DFT results

| Formula | Symmetry | System | experiment | Method | Remark | Theoretical E_g [eV] |
|---|---|---|---|---|---|---|
| indium(III) iodide (InI3) | - | two-dimensional crystal | - | HSEsol | - | 2.78 |
| rhombohedral Zr2OsCo | R-3m | +3% (110) biaxial strain | - | HSE06 | not the ground state | 0.00 |
| trigonal Ga5Al3Se7S | P3m1 | 0.5 GPa | - | mTASK | - | 1.87 |
| monoclinic HgGeTe | C2/m | 1.5 GPa | - | HSE06 | - | 0.00 |
| cubic Pd7Cd | Fm-3m | - | - | PBEsol | - | 0.00 |
| tetragonal AgNa2VSe4 | I-42m | - | - | HSE06 | - | 1.40 |
| orthorhombic TaV2Ni6Cd3 | Cmmm | - | - | r2SCAN+rVV10 | - | 0.00 |
| cubic SnZn3 | Pm-3m | constrained to the SnNi3 lattice | - | PBEsol | - | 0.00 |
| hexagonal TaCuSi | P63/mmc | constrained to the HfCuSi lattice | - | HSE06 | - | 0.00 |
| rhombohedral Ga7P2Bi2Sb3 | R3m | - | - | PBEsol | - | 0.00 |
| Nb3Ta2W3 | Immm | - | - | PBEsol | - | 0.00 |
| rhombohedral In3Ga4PAs6 | R3m | - | - | mTASK | - | 0.77 |
| triclinic CH3N3O2Se | P-1 | +0.8% (010) biaxial strain | - | HSE06+D3 | - | 5.15 |
| Sn4TeS7 | P3m1 | -1.5% biaxial strain in the (0001) plane | - | evGW0@r2SCAN | - | 1.63 |
| Zr4SnS10 | C2/m | - | - | r2SCAN+D3(BJ) | - | 0.98 |
| cubic NbCoNiAl | F-43m | -1.5% (001) biaxial strain | - | HSE06 | - | 0.00 |
| Pb2MgMoO6 | C2/m | - | - | PBE0 | - | 2.82 |
| RhCoRu2Ni2 | Cm | at 8 GPa | - | HSE06 | - | 0.00 |
| auricupride (AuCu3) | - | - | band gap 0 eV (a metal, no gap) | HSE06 | - | 0.00 |
| orthorhombic In4PAsSb2 | Fmm2 | - | - | r2SCAN | - | 0.00 |
| cubic Be3CdS4 | P-43m | - | - | DD-r2SCANH | - | 4.65 |
| tetragonal PtPd3Fe4 | I4/mmm | nonmagnetic calculation | - | rMS-RPBEl | - | 0.00 |
| tetragonal TiFe2Sn | P4/mmm | constrained to the TiFe2Al lattice | - | HSE06 | - | 0.38 |
| Sr4PBiS | I4mm | at 1 GPa | - | HSE06 | - | 1.12 |